When Cu is calculated with DFT (r2SCAN), the bulk modulus is 163 GPa. In experiments on it, the bulk modulus is 137 GPa (300 K).
We ran PW91 on a sheet of ZrSnSe4 (-2.4% biaxial strain in its plane) and found that its density of states within about 0.2 eV of the Fermi level is 0.192 states/eV per atom.